Calculated properties

ZnSi3C2N2 in P-4m2 by r²SCAN+rVV10 → V/N 10.2 Å³/atom
RbMnBr3 in Pm-3m by r²SCAN+U+rVV10 fit to orders, mean field → T_N^MF (total-energy mapping) 119 K
RbSbSiS4 in P21 by DFT-PBE → ΔHf -0.76 eV per atom
LiTlAlF5 in Cc by DFT-r2SCAN → net magnetization 0.00 μB/atom
RbOH·H2O in Cmc21 by AFQMC on cohesion (against r²SCAN) → cohesive energy correction ΔE_coh from AFQMC 0.01 eV per atom
Li2EuCd in Fm-3m by DFT-r2SCAN → V/N 23.6 Å³/atom
AuO in P21/c by DFT-r2SCAN → bulk modulus 90 GPa
HfTa2W2C5 in R-3m, non-spin-polarized by DFT-r2SCAN → V/N 11.1 Å³/atom